Simulation summary

hafnium zirconate in Pc, monoclinic, N_O-Sr_Hf complex, polar orthorhombic phase, Hf and Zr in alternate (001) planes, charge 0, spin 1/2, on the O site with 2 Hf and 1 Zr at a mean 2.11 Å, about C1 symmetry, nucleus: Zr with 6 O at 1.99 to 2.26 Å and 1 N at 2.19 Å, 2.19 Å from the atom with the most spin / PBEsol on HSE06 geometries / quadrupole interaction constant eQV_zz/h for zirconium-91: -34.3 MHz / spin-up minus spin-down electron count in the atom's Voronoi cell: -0.008 electrons
monoclinic zirconium oxide in P21/c, monoclinic, F_O-Ga_Zr complex, charge -1, spin 1/2, on the O site with 3 Zr at a mean 2.09 Å, about C1 symmetry, nucleus: Zr with 7 O at 2.03 to 2.30 Å, 3.44 Å from the atom with the most spin / r2SCAN on HSE06 geometries (remark: this charge is never the stable one) / quadrupole interaction constant eQV_zz/h for zirconium-91: -29.3 MHz / spin-up minus spin-down electron count in the atom's Voronoi cell: 0.020 electrons
w-aluminium nitride, Zr_Al, charge -1, spin 1, about C3v symmetry, nucleus: Zr with 5 N at 2.14 to 2.66 Å, part of the defect and with the most spin / HSE (remark: not checked against measurements) / quadrupole interaction constant eQV_zz/h for zirconium-91: -17.6 MHz / asymmetry parameter η: 0.00
A-type lanthanum(III) oxide, N_O-Zr_La complex, charge +3, spin 1/2, on the O site with 4 La at a mean 2.39 Å, about C1 symmetry, nucleus: Zr with 5 O at 2.08 to 2.17 Å and 1 N at 2.25 Å, part of the defect, 2.25 Å from the atom with the most spin / r2SCAN on HSE06 geometries / quadrupole interaction constant eQV_zz/h for zirconium-91: -34.6 MHz / spin-up minus spin-down electron count in the atom's Voronoi cell: -0.003 electrons
monoclinic HfO2 in P21/c, Ti on Hf's site next to Zr on Hf's site, charge -2, spin 1, about C1 symmetry, nucleus: Zr with 7 O at 1.96 to 2.31 Å, part of the defect, 3.91 Å from the atom with the most spin / HSE (remark: not checked against measurements) / quadrupole interaction constant eQV_zz/h for zirconium-91: -33.7 MHz / asymmetry parameter η: 0.60